Computed values

## Sn(100)/Nb2O5(110) stack
r2SCAN+rVV10 with HSE06 band edges results
n-type SBH: 1.00 eV

## cubic Pd(111)/tetragonal MgSb2O6(001)
r2SCAN+rVV10 with HSE06 band edges results
remark: this method failed a lab check: a barrier's change between two metals on one substrate
n-type SBH: 1.11 eV
p-type SBH: 2.16 eV

## I41/amd YSi2(001) on Fm-3m Li2S(110), fit 2
r2SCAN+rVV10 with HSE06 band edges results
remark: this method failed a lab check: a barrier's change between two metals on one substrate
n-type SBH: 1.53 eV
p-type SBH: 2.79 eV

## cubic Pd(111)/orthorhombic MgB7(011)
r2SCAN+rVV10 with HSE06 band edges results
remark: this method failed a lab check: a barrier's change between two metals on one substrate
n-type SBH: 1.16 eV
p-type SBH: 0.991 eV

## cubic K(110)/hexagonal CdSe(11-20)
r2SCAN+rVV10 with HSE06 band edges results
remark: this method failed a lab check: a barrier's change between two metals on one substrate
n-type SBH: -0.578 eV
p-type SBH: 2.04 eV

## Fm-3m Cu(100) on Fm-3m RbF(100)
r2SCAN+rVV10 with HSE06 band edges results
remark: this method failed a lab check: a barrier's change between two metals on one substrate
n-type SBH: 2.53 eV
p-type SBH: 5.21 eV

## P63/mmc Nb2GaC(0001) on Pnma LaRhO3(110)
r2SCAN+rVV10 with HSE06 band edges results
remark: this method failed a lab check: a barrier's change between two metals on one substrate
n-type SBH: 0.904 eV
p-type SBH: 1.24 eV

## monolayer WSi2N4 on NiSi2(111)
r2SCAN+rVV10 with HSE06 band edges results
remark: this method failed a lab check: a barrier's change between two contacts, against spectra
n-type SBH: 1.49 eV
p-type SBH: 1.20 eV

## cubic ScS(100)/orthorhombic Ca2Si(001)
r2SCAN+rVV10 with HSE06 band edges results
remark: this method failed a lab check: a barrier's change between two metals on one substrate
n-type SBH: 0.513 eV
p-type SBH: 0.163 eV

## cubic AuZn(110)/cubic RbCl(100)
r2SCAN+rVV10 with HSE06 band edges results
remark: this method failed a lab check: a barrier's change between two metals on one substrate
n-type SBH: 2.36 eV
p-type SBH: 3.93 eV

## hexagonal RhTe(10-10)/monoclinic ScAl3N4(010) [wurtzite (11-20)]
r2SCAN+rVV10 with HSE06 band edges results
remark: this method failed a lab check: a barrier's change between two metals on one substrate
n-type SBH: 2.66 eV
p-type SBH: 2.38 eV

## rhombohedral Sb(01-15)/hexagonal YCuO2(10-10)
r2SCAN+rVV10 with HSE06 band edges results
remark: this method failed a lab check: a barrier's change between two metals on one substrate
n-type SBH: 2.15 eV
p-type SBH: 1.78 eV

## cubic Nb(110)/hexagonal GaS(0001)
r2SCAN+rVV10 with HSE06 band edges results
remark: this method failed a lab check: a barrier's change between two metals on one substrate
n-type SBH: 1.26 eV
p-type SBH: 1.01 eV

## P21/m TaSe3(10-1) on P42/nmc HfO2(101)
r2SCAN+rVV10 with HSE06 band edges results
remark: this method failed a lab check: a barrier's change between two metals on one substrate
n-type SBH: 3.71 eV
p-type SBH: 2.59 eV

## orthorhombic WP2(111)/trigonal SrMg2As2(0001)
r2SCAN+rVV10 with HSE06 band edges results
remark: this method failed a lab check: a barrier's change between two metals on one substrate
n-type SBH: 1.05 eV
p-type SBH: 0.812 eV

## TiAl(101)/CaF2(111) stack
r2SCAN+rVV10 with HSE06 band edges results
n-type SBH: 2.74 eV

## Pm-3m CuAu3(110) on F-43m InP(110)
r2SCAN+rVV10 with HSE06 band edges results
remark: this method failed a lab check: a barrier's change between two metals on one substrate
n-type SBH: 0.382 eV
p-type SBH: 1.00 eV

## Au in contact with ZnTe(001)
r2SCAN with HSE06 band edges results
remark: this method failed a lab check: a barrier's change between two contacts on one III–V crystal; this method failed a lab check: a barrier's change between two nitrides or other such compounds on Si or Ge
n-type SBH: 1.22 eV
p-type SBH: 0.740 eV
lab value: Au on ZnTe: Schottky barrier for holes 0.65 eV (p-type)

## cubic Pt(111)/cubic ZnTe(110), fit 2
r2SCAN+rVV10 with HSE06 band edges results
remark: this method failed a lab check: a barrier's change between two metals on one substrate
n-type SBH: 0.955 eV
p-type SBH: 1.08 eV

## cubic Au(111)/monoclinic Al2Ge2O7(11-1)
r2SCAN+rVV10 with HSE06 band edges results
remark: this method failed a lab check: a barrier's change between two metals on one substrate
n-type SBH: 1.72 eV
p-type SBH: 3.94 eV

## Zn(0001) contact to ZrSe2 monolayer
r2SCAN+rVV10 with HSE06 band edges results
remark: this method failed a lab check: a barrier's change between two contacts, against spectra
n-type SBH: 0.237 eV
p-type SBH: 0.806 eV

## monolayer PtSe2 on W(100)
r2SCAN+rVV10 with HSE06 band edges results
remark: the sheet didn't stay whole; this method failed a lab check: a barrier's change between two contacts, against spectra
n-type SBH: 1.85 eV
p-type SBH: -0.106 eV

## Pm-3m NiAl(110) on C2/c GdNbO4(110), fit 3
r2SCAN+rVV10 with HSE06 band edges results
remark: this method failed a lab check: a barrier's change between two metals on one substrate; 4f levels left out
n-type SBH: 1.62 eV
p-type SBH: 3.57 eV

## cubic Au(100)/tetragonal PdS(100), fit 2
r2SCAN+rVV10 with HSE06 band edges results
remark: this method failed a lab check: a barrier's change between two metals on one substrate
n-type SBH: -0.146 eV
p-type SBH: 1.03 eV